Simulation summary

transition-state theory on RPBE with r2SCAN+rVV10's prefactor predicts that a single adatom of Al at a step of type A (square microfacet) on Ag(111) (remark: the same calculation in r2SCAN+rVV10 missed its lab check on barriers; the adatom is metastable, as it's lower once it enters or rearranges the surface) has a rate per path of hopping along the step's foot (25 °C) of 1.2e+06 s⁻¹, a rate per path of hopping along the step's foot (100 °C) of 2.6e+07 s⁻¹, a rate per path of hopping along the step's foot (250 °C) of 9e+08 s⁻¹ and a rate per path of hopping along the step's foot (400 °C) of 6.4e+09 s⁻¹.
transition-state theory on PBEsol predicts that a single copper adatom at a close-packed step of Pd(100) (remark: the same calculation in r2SCAN+rVV10 missed its lab check on barriers) has a rate per path of hopping along the step's foot (25 °C) of 6600 s⁻¹, a rate per path of hopping along the step's foot (100 °C) of 390000 s⁻¹, a rate per path of hopping along the step's foot (250 °C) of 4.1e+07 s⁻¹ and a rate per path of hopping along the step's foot (400 °C) of 5.5e+08 s⁻¹.
transition-state theory on PBEsol with r2SCAN+rVV10's prefactor gives a single Ni adatom at a B step (with a triangular microfacet) of Os(0001) (remark: the same calculation in r2SCAN+rVV10 missed its lab check on barriers) a rate per path of hopping along the step's foot (25 °C) of 230 s⁻¹, a rate per path of hopping along the step's foot (100 °C) of 18000 s⁻¹, a rate per path of hopping along the step's foot (250 °C) of 2.7e+06 s⁻¹ and a rate per path of hopping along the step's foot (400 °C) of 4.2e+07 s⁻¹.
transition-state theory on PBEsol with r2SCAN+rVV10's prefactor gives a single bismuth adatom at a close-packed step of Ir(100) (remark: the same calculation in r2SCAN+rVV10 missed its lab check on barriers) a rate per path of hopping along the step's foot (25 °C) of 3000 s⁻¹, a rate per path of hopping along the step's foot (100 °C) of 180000 s⁻¹, a rate per path of hopping along the step's foot (250 °C) of 1.9e+07 s⁻¹ and a rate per path of hopping along the step's foot (400 °C) of 2.5e+08 s⁻¹.
transition-state theory on RPBE with PBEsol's prefactor gives a single Ni atom adsorbed at the B step edge (triangular microfacet) of Pt(111) (remark: the same calculation in r2SCAN+rVV10 missed its lab check on barriers) a rate per path of hopping along the step's foot (25 °C) of 3e+07 s⁻¹, a rate per path of hopping along the step's foot (100 °C) of 2.8e+08 s⁻¹, a rate per path of hopping along the step's foot (250 °C) of 3.6e+09 s⁻¹ and a rate per path of hopping along the step's foot (400 °C) of 1.5e+10 s⁻¹.